formula  space group  functional  result
RuWO$_5$  Amm2  r2SCAN  lowest Γ-point phonon frequency excluding acoustic modes (imaginary reported as negative) 70.69 cm-1
Ge$_3$Si$_5$  I-42m  SevenNet-0 (machine-learned potential)  cell volume per atom 22 Å3/atom